Simulation summary

When a polar Pca2_1 Hf$_{0.5}$Zr$_{0.5}$O$_2$(001) slab between the (110) faces of two molybdenum electrodes shorted together (8 cation planes thick, ordered alloy, bcc Mo strained to fit the film, abrupt single-domain model, polarization counted from cubic fluorite, with Mo in place of all the outermost cations and 1 O added for each outermost cation at its top interface, polarized away from the top interface, planes counted from the interface that the polarization points away from) is calculated with r²SCAN+rVV10 (remark: not checked against measurements; the film became distorted at an interface), the polar cation–anion off-centring along the film normal in cation layer 7 is 0.22 angstrom.
When Si$_2$H$_6$* dissociation to SiH$_3$SiH$_2$* + H* on F/Ir(211) with 12.8 F atoms/nm² (in-plane cell area 1.09 nm²) is calculated with rev-vdW-DF2 (remark: not checked against measurements; the layer rearranges into a higher form than its reference, and a lower one may exist; a pose with a barely broken bond is lower; an adsorbed state may be short-lived; it may split as it lands; an adsorbate has partly split), the energy of reaction with all species adsorbed separately is -1.18 eV.
We ran r²SCAN on HSE06 geometries on Bi on Al's site in alpha-Al2O3 (R-3c) (charge +1, spin 1/2, about C3 symmetry, nucleus: O with 3 Al at 1.84 to 1.98 Å and 1 Bi at 2.08 Å, 2.08 Å from the atom with the most spin, mean of 3 alike) (remark: the sign means little, as η is near 1) and found that its ¹⁷O quadrupole coupling constant is 2.60 MHz.
We ran HISS on the vacancy–P complex (V$_{\mathrm{Si}}$–P$_{\mathrm{Si}}$) in α-quartz silicon dioxide (P3$_2$21) (total magnetic moment 1 μB for q = 0 and 0 μB for q = -1, metastable configuration at q = -1) (remark: one vibration describes it poorly; such values missed their lab check) and found that its dimensionless Huang–Rhys coupling constant S for the defect relaxing in charge state 0 from its charge -1 geometry is 60, its effective harmonic phonon energy of the q = 0 potential energy curve in the 0/-1 configuration coordinate diagram is 32 meV, its dimensionless Huang–Rhys coupling constant S for the defect relaxing in charge state -1 from its charge 0 geometry is 47, its effective harmonic phonon energy of the q = -1 potential energy curve in the 0/-1 configuration coordinate diagram is 46 meV and its PL FWHM (0 K, hole capture, initial charge -1) is 0.64 eV.
When SiF$_3$N(CH$_3$)$_2$_ad → N(CH$_3$)$_2$_ad + SiF$_3$_ad on NiSi(010) (Ni/Si-term., b < a < c) is calculated with rev-vdW-DF2, the stretched N-Si bond length in the TS geometry (bond breaking) is 1.93 angstrom, the TS imaginary mode frequency with a frozen slab (absolute value) is 65 1/cm, the transition-state net Bader charge of the adsorbate is -0.45 e and the ZPVE correction to the forward barrier height is -0.02 eV.
When the W-Pt compound WPt$_2$ (Immm) is calculated with r²SCAN + Boltzmann transport (remark: this method missed its lab check), the ρ$_{ph}$ along the a axis at 295 K is 9.17 μΩ·cm, the ρ$_b$(295 K), phonon-limited is 19.5 μΩ·cm, the ρ$_{ph}$ along the c axis at 295 K is 36.6 μΩ·cm and the orientationally averaged phonon-limited resistivity at 295 K is 16.0 μΩ·cm.
We ran rev-vdW-DF2 on Ta_3/β-Si$_3$N$_4$(0001) (bare surface) (putative global minimum, unreacted with the surface) (remark: the same calculation in r2SCAN+rVV10 missed its lab check; rests on an intact structure that is metastable against reacting with the surface; the surface is metastable, as it has a lower form) and found that its energy per atom relative to the bulk metal is 0.59 eV and its E$_b$/n relative to isolated gas-phase atoms (positive = bound) is 7.66 eV.
We ran optB86b-vdW on r²SCAN geometries on Os on N's site in Nb2N (P-31m) (the lowest of the inequivalent sites, rich limits set by the pure elements or spontaneous vacancies, ignoring other compounds) (remark: not checked against measurements) and found that its dissolution energy of Os from bulk Os (Nb-rich) is 4.46 eV and its dissolution energy of Os from bulk Os (N-rich) is 7.61 eV.
When an H atom (neighbours Ga at 1.64 Å (which has 3 O), In at 1.90 Å (4 O); nearest O at 2.61 and 2.64 Å) at interstitial H (charge -1; as H on metal; nearest metals Ga at 1.6 Å, In at 1.9 Å, Ga at 2.9 Å, In at 3.3 Å and Ga at 3.4 Å) in amorphous 2:3:1 indium-gallium-zinc oxide is calculated with LAK on r²SCAN geometries (remark: such values missed their lab check, which had only other elements; a learned potential made the glass; usually not the lowest form at this charge; includes a lasting rearrangement of the glass), the ²H quadrupolar coupling constant (C_Q) is 0.085 MHz and the quadrupolar asymmetry is 0.20.
When the Cu-Pd compound CuPd (Pm$\bar{3}$m) (tensile loading in the [111] direction, uniaxial stress state) is calculated with DFT-r2SCAN (remark: past the first instability in r2SCAN), the minimum phonon frequency over q-points commensurate with a small supercell at a tensile strain of 10% (excluding acoustic modes at Γ, imaginary given as negative) is -0.90 THz and the minimum phonon frequency over q-points commensurate with a small supercell at a tensile strain of 15% (excluding acoustic modes at Γ, imaginary given as negative) is -1.67 THz.
We ran transition-state theory with Eckart tunneling on PBE0-D3(BJ)//ωB97X-D3(BJ) on the gas-phase oxidative addition Rh(Me-amd)(CO) + H2S → RhH(Me-amd)(SH)(CO) (Me-amd: N,N'-dimethylacetamidinate) (remark: the same calculation in ωB97M-V missed its lab check on rates; in ωB97M-V at 300 °C it's limited by collisions, so only an upper bound; overstated, as the saddle lies below the reactants; may be far slower at low pressure) and found that its log10 of the high-pressure-limit rate constant (cm³ molecule⁻¹ s⁻¹) at 100 °C is -9.4, its log10 of the high-pressure-limit rate constant (cm³ molecule⁻¹ s⁻¹) at 200 °C is -9.3, its log10 of the high-pressure-limit rate constant (cm³ molecule⁻¹ s⁻¹) at 300 °C is -9.3 and its log10 of the high-pressure-limit rate constant (cm³ molecule⁻¹ s⁻¹) at 400 °C is -9.3.
When Cd at the Ti position (Cd$_{\mathrm{Ti}}$) in tetragonal strontium titanium oxide (charge -1, spin 1/2, about C1 symmetry, nucleus: O with 1 Ti at 1.79 Å, 1 Cd at 2.15 Å and 4 Sr at 2.62 to 2.99 Å, 4.87 Å from the atom with the most spin) is calculated with r²SCAN on HSE06 geometries (remark: this charge is never the stable one; some of the distortion may be the host's own; in a test radical the isotropic part was over 25% off the all-electron value), the Fermi contact hyperfine coupling a$_{iso}$ of ¹⁷O is -5.85 MHz and the ¹⁷O dipolar hyperfine coupling T (A∥ = a$_{iso}$ + 2T) is -2.86 MHz.
When the reaction Si2H6* → 2 SiH3* on Si-terminated TaSi2(10-12) precovered with 9.2 Cl per nm² (1.53 nm² cell) is calculated with harmonic transition-state theory on optB88-vdW//rev-vdW-DF2 (remark: the same calculation in rev-vdW-DF2 missed its lab check on clean surfaces' barriers; the layer has a lower arrangement that the search missed; the surface itself rearranges; counts from the reactant's rearranged layer; the top may be too high, as its layer is in a higher form than the reactant's; may include a further rebuilding of the surface; the layer is metastable; only an estimate, as no saddle converged), the log10 of the unblocked reaction probability per gas-surface encounter at 300 °C (no blocking by the layer) is -28.4.
We ran optB88-vdW//rev-vdW-DF2 on the step in which adsorbed cyclo[CCHCHCHCH] gives up H to the Si/Ti-terminated TiSi$_2$(131) surface of the C54 phase (axes a < b < c), leaving cyclo[CCCHCHCH]* (remark: not checked against measurements) and found that its energy of reaction with all species adsorbed separately is 0.09 eV.
When an ordered monolayer of the phosphonic acid C18H39O3P (R-PO(OH)2 → RPO3H* + ½ H2, R = octadecyl) on bare Ni(111) substrate is calculated with rev-vdW-DF2 (remark: this kind of calculation missed its lab check), the energetically most favorable coverage on a per-molecule basis (out of 3.21, 3.85 and 4.81) is 3.21 molecules/nm².
We ran r²SCAN+rVV10 on orthorhombic Pca2₁ ZrO$_2$ ((101) film, 0% biaxial strain, homogeneous switching via Pbcm with O crossing the cation planes) and found that its mean anion displacement relative to the cations is 0.694 angstrom and its effective anion charge averaged over the switching path is -2.02 e.
When the vacancy–B complex (V$_{\mathrm{Ga}}$–B$_{\mathrm{Ga}}$) in gallium(III) arsenide (GaAs) (charge -1, spin 1, about Cs symmetry, nucleus: As with 4 Ga at 2.45 to 2.48 Å, 4.07 Å from the atom with the most spin, mean of 2 alike) is calculated with DD-PBE0 on HSE06 geometries (remark: the isotropic part lacks core polarization), the ⁷⁵As isotropic hyperfine coupling constant a$_{iso}$ is 5.58 MHz and the b(⁷⁵As) (anisotropic hf term, A∥ = a + 2b) is 8.14 MHz.
When F on O's site next to W on Hf's site in HfZrO4 (Pc) (polar orthorhombic phase, Hf and Zr in alternate (001) planes, charge +1, spin 1, on the O site with 2 Hf and 1 Zr at a mean 2.11 Å, about C1 symmetry, nucleus: Zr with 7 O at 2.03 to 2.29 Å, 3.38 Å from the atom with the most spin) is calculated with DD-PBE0 on HSE06 geometries (remark: not checked against measurements), the C$_Q$(⁹¹Zr) is 22.4 MHz.
We ran PBE0-D3(BJ)//ωB97X-D3(BJ) on the gas-phase RhHCl$_2$ + BH$_3$ ligand-exchange product complex before dissociation into RhH$_2$Cl and BH$_2$Cl (total spin 1) (remark: not checked against measurements) and found that its ΔH(298 K) relative to separated reactants is -141.9 kJ/mol.
When a single Au atom adsorbed at an A-type, square-microfaceted step of Zn(0001) is calculated with transition-state theory on RPBE with r²SCAN+rVV10's prefactor (remark: the same calculation in r2SCAN+rVV10 missed its lab check on barriers), the per-path rate constant for adatom hopping on the terrace at 25 °C is 9.9e+09 s⁻¹ and the per-path rate constant for adatom hopping on the terrace at 100 °C is 2.6e+10 s⁻¹.
When an O atom (bonded to 4 Zn; 3.06 Å from the defect) at an O vacancy holding one H (charge +1; as H on metal; the missing O was bonded to 4 Zn; nearest metals Zn at 1.8 Å, Zn at 1.8 Å, Zn at 2.0 Å, Zn at 2.4 Å and Zn at 3.1 Å) in non-crystalline In-Zn oxide of metal composition In:Zn = 1:2 is calculated with HSE06 on r²SCAN geometries (remark: such values missed their lab check; a learned potential made the glass), the ¹⁷O C_Q is -2.71 MHz.
When the P–Cl complex (P$_{\mathrm{Te}}$–Cl$_{\mathrm{Te}}$) in zinc telluride (ZnTe) (charge 0, Cs symmetry, local vibrational mode: the 2nd highest of 9) is calculated with DFT-r2SCAN, the mode frequency (harmonic) is 347 1/cm and the harmonic vibrational frequency (64-site supercell, single k-point) is 346 1/cm.
We ran HSE06 on r²SCAN geometries on an O atom (bonded to 1 In and 2 Ga; to 2 In and 2 Ga without the defect; 2.74 Å from the defect) at interstitial H (charge -1; as H on metal; nearest metals Ga at 1.6 Å, In at 2.1 Å, In at 2.6 Å, In at 3.2 Å and In at 3.5 Å) in amorphous In-Ga oxide (In:Ga = 2:1) (remark: such values missed their lab check; a learned potential made the glass; usually not the lowest form at this charge; the sign means little, as η is near 1) and found that its ¹⁷O C_Q is 4.30 MHz.
We ran G0W0@ωB97X-D3(BJ)//ωB97X-D3(BJ) on gaseous CaI2 (name: calcium diiodide) and found that its ionization energy of occupied level 1, counted from the highest, degenerate levels grouped is 9.6 eV.
We ran ωB97X-D3(BJ) on the gas-phase GaH(C$_2$H$_5$)$_2$ + BH$_3$ ligand-exchange product complex before dissociation into GaH$_2$(C$_2$H$_5$) and BH$_2$CH$_2$CH$_3$ (in the singlet electronic state) and found that its B–C distance (bond formed in the reaction) is 1.60 angstrom and its MBO of the B–C bond that forms in the reaction is 1.10.
When a C atom (bonded to H, 2 C and Pt) of intact adsorbed Pt(MeCp)Me3 on adsorbate-free Rh(111) (adsorbate coverage of 1.01 per nm²) is calculated with RPBE ΔSCF on r²SCAN+rVV10 geometries (remark: not checked against measurements; partly dissociated, with a bond stretched by over 18%), the core-level C 1s binding-energy shift (relative to C bonded to H, 2 C and Pt in gaseous Pt(MeCp)Me3, 1.43, 1.43 and 2.33 Å from its heavy neighbours, after adding the adsorbate-free surface's work function) is -1.46 eV.
When the gas-phase reaction Nb(CH$_3$O)$_2$Cl$_3$ + CH$_3$OH → Nb(CH$_3$O)$_3$Cl$_2$ + HCl is calculated with ωB97X-D3(BJ), the entropy of the singlet transition state relative to the separated reactants at 298 K and 1 bar is -167.5 J/(mol K) and the ZPE correction to the singlet barrier height measured from the isolated reactants is -7.0 kJ/mol.
We ran optB86b-vdW on r²SCAN geometries on interstitial Nb in Ta2C (P-3m1) (remark: not checked against measurements; a lower, disordered structure isn't counted) and found that its dissolution energy of Nb, referenced to bulk Nb is 7.87 eV.
When Sb substituting for the Si atom at a dangling-bond site (three Si back bonds) near the Si$_2$N$_2$O/Si(001) interface (1.0 Å deep in Si, measured from interface 2) is calculated with DFT-r2SCAN (remark: one site in one model; shallow levels aren't counted), the thermodynamically stable charge state across the entire band gap of Si is 0.00 e.
We ran r²SCAN+rVV10 on an isolated slab with 6 metal-atom layers built from bulk P21/c Hf$_{0.5}$Zr$_{0.5}$O$_2$ in the (111) orientation (Hf and Zr in alternate planes, bare, doped with 1 Ge for Hf per 49 Å² cell, dopants in the middle layers) (remark: not checked against measurements) and found that its average bond-vector change from doping in the 1-from-surface cation layer, both-face mean is 0.04 angstrom, its average bond-vector change from doping in the 2-from-surface cation layer, both-face mean is 0.07 angstrom and its average bond-vector change from doping in the 3-from-surface cation layer, both-face mean is 0.18 angstrom.
When the Zr–S complex (Zr$_{\mathrm{Al}}$–S$_{\mathrm{N}}$) in aluminum nitride (AlN) (charge -1, spin 1/2, about C1 symmetry, nucleus: Al with 3 N at 1.85 to 1.87 Å and 1 S at 2.18 Å, 3.76 Å from the atom with the most spin) is calculated with DD-PBE0 on HSE06 geometries (remark: the ground state is unsure), the aluminum-27 nuclear quadrupole coupling eQV_zz/h is 8.43 MHz and the atomic spin population (Voronoi partitioning) is 0.018 electrons.
When the reactant complex (RC) for the abstraction WO$_2$Cl$_2$(g) + GeH$_3$(g) → WO$_2$Cl(g) + GeH$_3$Cl(g) (spin multiplicity 2) is calculated with PW6B95-D3(BJ)//ωB97X-D3(BJ) (remark: not checked against measurements; strong spin-orbit coupling is left out), the ΔH(298 K) relative to separated reactants is -26.2 kJ/mol.